DFT results

PBEsol gives Fe4Co5 [I4/mmm] a transverse sound velocity v_t of the polycrystalline aggregate of 3.056 km s⁻¹ and a Debye characteristic temperature from elastic data of 461.4 K. PBEsol predicts that Cu2GeSeTe2 [Cmc2_1] has a transverse sound velocity v_t of the polycrystalline aggregate of 1.935 km s⁻¹ and a Debye characteristic temperature from elastic data of 222.6 K. PBEsol gives LaSi5 [Immm] a transverse sound velocity v_t of the polycrystalline aggregate of 3.363 km s⁻¹ and a Debye characteristic temperature from elastic data of 425.1 K. EAM (force field) gives TiAlAg2 [Cmcm] (remark: doubtful: it relaxed to a cell whose proportions differ from the given one's by over 8%) a transverse sound velocity v_t of the polycrystalline aggregate of 1.987 km s⁻¹ and a Debye characteristic temperature from elastic data of 257.6 K. PBEsol predicts that Mg2Cd3Se2Te3 [Imm2] has a transverse sound velocity v_t of the polycrystalline aggregate of 1.654 km s⁻¹ and a Debye characteristic temperature from elastic data of 176.0 K. PBEsol predicts that K2Sb2STe2Se [P1] has a transverse sound velocity v_t of the polycrystalline aggregate of 1.209 km s⁻¹ and a Debye characteristic temperature from elastic data of 123.8 K. PBEsol predicts that SnPbGe3Si3 [Pm] has a transverse sound velocity v_t of the polycrystalline aggregate of 2.684 km s⁻¹ and a Debye characteristic temperature from elastic data of 303.5 K. HSE06 predicts that Ba2NaAuO4 [P4/mmm] has a transverse sound velocity v_t of the polycrystalline aggregate of 2.560 km s⁻¹ and a Debye characteristic temperature from elastic data of 331.7 K. PBEsol predicts that SrScAgSe3 [Cmcm] has a transverse sound velocity v_t of the polycrystalline aggregate of 2.099 km s⁻¹ and a Debye characteristic temperature from elastic data of 245.0 K. HSE06 gives Rh2CoAl3 [P4/mmm] a transverse sound velocity v_t of the polycrystalline aggregate of 3.850 km s⁻¹ and a Debye characteristic temperature from elastic data of 544.6 K. PET-MAD-S 1.6 (machine-learned potential) gives ordered ZnTe0.25Se0.75 [P-43m] a transverse sound velocity v_t of the polycrystalline aggregate of 2.300 km s⁻¹ and a Debye characteristic temperature from elastic data of 264.0 K. PBEsol gives Ba2GeS2Se2 [P2_1/m] a transverse sound velocity v_t of the polycrystalline aggregate of 1.866 km s⁻¹ and a Debye characteristic temperature from elastic data of 203.3 K. PBEsol gives Mg2Nb2O7 [C2/m] a transverse sound velocity v_t of the polycrystalline aggregate of 2.923 km s⁻¹ and a Debye characteristic temperature from elastic data of 411.7 K. PBEsol predicts that LaCo2GeP [I4mm] has a transverse sound velocity v_t of the polycrystalline aggregate of 3.047 km s⁻¹ and a Debye characteristic temperature from elastic data of 402.5 K. PBEsol gives Ba2SrGa3 [P-1] a transverse sound velocity v_t of the polycrystalline aggregate of 1.546 km s⁻¹ and a Debye characteristic temperature from elastic data of 155.8 K. PBEsol predicts that KRbLaYS4 [P2/m] has a transverse sound velocity v_t of the polycrystalline aggregate of 2.649 km s⁻¹ and a Debye characteristic temperature from elastic data of 290.2 K. SevenNet-l3i5 (machine-learned potential) gives Zr4Ti2AgIn [Pm] a transverse sound velocity v_t of the polycrystalline aggregate of 1.552 km s⁻¹ and a Debye characteristic temperature from elastic data of 190.8 K. PBEsol predicts that Na2AgTlBr3Cl3 [P1] has a transverse sound velocity v_t of the polycrystalline aggregate of 1.097 km s⁻¹ and a Debye characteristic temperature from elastic data of 123.6 K. PBEsol gives HfGeO4 [Cmmm] a transverse sound velocity v_t of the polycrystalline aggregate of 3.794 km s⁻¹ and a Debye characteristic temperature from elastic data of 566.4 K. SevenNet-l3i5 (machine-learned potential) predicts that KRb3BrCl3F4 [Amm2] has a transverse sound velocity v_t of the polycrystalline aggregate of 1.440 km s⁻¹ and a Debye characteristic temperature from elastic data of 161.3 K. LDA gives Ca4Te3O [Pm-3m] a transverse sound velocity v_t of the polycrystalline aggregate of 2.679 km s⁻¹ and a Debye characteristic temperature from elastic data of 295.5 K. PBEsol gives Ti4Pt4Ge3Si [Amm2] a transverse sound velocity v_t of the polycrystalline aggregate of 2.599 km s⁻¹ and a Debye characteristic temperature from elastic data of 336.6 K. PET-OMAD-S (machine-learned potential) predicts that Sc2Te2S [C2/c] has a transverse sound velocity v_t of the polycrystalline aggregate of 2.592 km s⁻¹ and a Debye characteristic temperature from elastic data of 291.4 K. PBEsol predicts that CuHg2AlSe2S2 [Fmm2] has a transverse sound velocity v_t of the polycrystalline aggregate of 1.794 km s⁻¹ and a Debye characteristic temperature from elastic data of 211.3 K. PET-MAD-S 1.6 (machine-learned potential) predicts that ordered MgTe0.25S0.75 [Cm] has a transverse sound velocity v_t of the polycrystalline aggregate of 2.598 km s⁻¹ and a Debye characteristic temperature from elastic data of 296.6 K. PBEsol gives ZrCuSn [P-6m2] a transverse sound velocity v_t of the polycrystalline aggregate of 2.849 km s⁻¹ and a Debye characteristic temperature from elastic data of 357.7 K. PBEsol gives Al2BPAs2 [P3m1] a transverse sound velocity v_t of the polycrystalline aggregate of 3.585 km s⁻¹ and a Debye characteristic temperature from elastic data of 445.3 K. MACE-MPA-0 (machine-learned potential) predicts that Ba2LaLuPd4P4 [C2/m] has a transverse sound velocity v_t of the polycrystalline aggregate of 2.055 km s⁻¹ and a Debye characteristic temperature from elastic data of 244.6 K. MACE-MPA-0 (machine-learned potential) predicts that BeInAlTe2Se2 [C2] has a transverse sound velocity v_t of the polycrystalline aggregate of 2.125 km s⁻¹ and a Debye characteristic temperature from elastic data of 231.2 K. PBEsol gives BaMn2NAs [I4mm] a transverse sound velocity v_t of the polycrystalline aggregate of 2.459 km s⁻¹ and a Debye characteristic temperature from elastic data of 324.2 K. PET-MAD-S 1.6 (machine-learned potential) gives In6As2PSb3 [C2/m] a transverse sound velocity v_t of the polycrystalline aggregate of 1.933 km s⁻¹ and a Debye characteristic temperature from elastic data of 219.7 K. PBEsol gives CuAgB2Se4 [P-1] a transverse sound velocity v_t of the polycrystalline aggregate of 1.872 km s⁻¹ and a Debye characteristic temperature from elastic data of 232.5 K.